DFT results

Task: estimate the HSE06 result for a Ba-on-Rb substitution in RbNa2Au3Bi2 (space group R-3m) (1 in every 4 substituted) (remark: doubtful: it includes the strain energy of another functional's geometry).
Answer: energy of substitution -0.8 eV